Al$_{3}$InSnO$_{8}$ in Cm; GGA-PBEsol; m$_{e}$*: 0.33 m_e
CdMg$_{4}$SeTe$_{4}$ in I4/mmm, at 4 GPa; r²SCAN; wavenumber of the lowest-lying optical phonon at the Brillouin zone centre (negative if imaginary): 26.61 cm-1